Simulation summary

The (110) surface of ZnAu2Mn (Fm-3m) (film 8.9 angstroms in thickness) was studied in r2SCAN+rVV10 (remark: doubtful), where its spin polarisation near the Fermi level equals -6.73 %. Within LDA, the (111) surface of Rh6Ca2B (Fm-3m) (film 18.7 angstroms in thickness) is found to have a density of states within about 0.2 eV of the Fermi level of 0.792 states/eV per atom. NiPdZr2Ge4 (Pm) was studied in r2SCAN, where its lattice constant a equals 5.517 Å, its lattice constant b equals 3.991 Å and its lattice constant c equals 6.188 Å. Within PBEsol, Al5Pd4Mn (P4/mmm) is found to have a net magnetic moment of 0.12 μB/atom. Within HSE06, a Cd substitutional on Mo (site 2 of 2) in Mo2Zn3O9 (P21/m) (sublattice concentration 1/4) is found to have a calculated widest gap near the Fermi level of 1.581 eV, a calculated gap between filled and empty levels of 1.454 eV, a net spin moment of the cell of 4 μB and a largest spin moment on one atom of 0.868 μB. Within r2SCAN+rVV10, CrRbCl3 (C2/c) (remark: not the ground state) is found to have a largest spin moment on one atom of 3.568 μB. Ga2AuMgBa (Imm2) was studied in PET-OMAD-S (machine-learned potential), where its shear modulus (Hill average) equals 22.94 GPa, its Young's modulus (Hill average) equals 60.19 GPa, its Poisson's ratio (Hill average) equals 0.312, its longitudinal speed of sound in a polycrystal equals 3.416 km/s, its transverse speed of sound in a polycrystal equals 1.787 km/s and its elastic Debye temperature equals 209.2 K. Within r2SCAN, a neutral vacant Mg site (next to 3 Au, 1 Mg and 12 Zn) in Zn8AuMg3 (Cm) (pure-element reservoirs, 36-atom supercell) is found to have a formation energy of 1.15 eV. Within PET-OMat-S (machine-learned potential), the (100) surface of Al2Au2Zr (P4/nmm) (film 6.1 angstroms in thickness) is found to have a surface energy of 1.24 J/m2. Within OFR2, the (100) surface of NbZrNO3 (P21) (film 10.0 angstroms in thickness) is found to have an ionization energy of 6.75 eV. Within HSE06, the (010) surface of NiMoB2 (P21/m) (film 12.1 angstroms in thickness) is found to have a calculated band gap of 0.00 eV. Within r2SCAN, In6P5As (C2) is found to have a hole mass (harmonic mean over directions) of 0.144 m_e. Within optB88-vdW, a neutral Ag vacancy in Ag4BiSb (F-43m) (24-atom cell, from the pure elements) (remark: doubtful: it includes the strain energy of another functional's geometry) is found to have a formation energy of 0.47 eV. Within MACE-MPA-0 (machine-learned potential), Sr4Se3Te (Pmmm) is found to have a shear modulus (Hill average) of 25.40 GPa, a Young's modulus (Hill average) of 62.30 GPa, a highest zone-centre vibration of the computed cell of 152.1 cm⁻¹, a Poisson's ratio (Hill average) of 0.227, a longitudinal speed of sound in a polycrystal of 3.991 km/s and a transverse speed of sound in a polycrystal of 2.373 km/s. A neutral Ni vacancy (site 2 of 3) in IrPd3Ni4Si8 (Cm) (32-atom cell) was studied in r2SCAN, where its density of states within about 0.4 eV of the Fermi level equals 0.294 states/eV per atom. A Sn substitutional on As in Al3GaP2As2 (Amm2) (sublattice concentration 1/8) was studied in HSE06 (remark: doubtful), where its calculated widest gap near the Fermi level equals 0.737 eV, its net spin moment of the cell equals 0.000 μB and its largest spin moment on one atom equals 0.000 μB.